SevenNet-l3i5 (machine-learned potential) run on monoclinic magnesium zinc oxide (MgZn2O3) in No. 8 finished: volume = 12.4 Å³/atom
PBE run on hexagonal Sc2CO(11-20) surface in No. 187, thickness t = 7.5 Å finished: ionization potential = 2.80 eV
PBEsol run on Zn3HgTe4 in P-43m finished: volume = 29.3 Å³/atom
PBE run on cubic ordered Pb4C3Sn0.5Ge0.5 in No. 216 finished: density = 8.533 g/cm³, mean distance to the nearest neighbour = 2.443 Å, lattice constant a = 11.44 Å, mean distance from Ge to its 4 nearest neighbours = 2.652 Å, mean distance from Sn to its 4 nearest neighbours = 2.739 Å